DFT results

Li2CuAl (space group P63/mmc) by r2SCAN+rVV10 → formation enthalpy 0.02 eV/atom
KAsO₂ (space group No. 40) by HSE06 → formation enthalpy -1.49 eV/atom
CsVOF₄ (space group No. 75) by r2SCAN+rVV10 → formation enthalpy -3.09 eV/atom
Ge₂TeI₂ (space group No. 166) by r2SCAN+D4 → formation enthalpy -0.17 eV/atom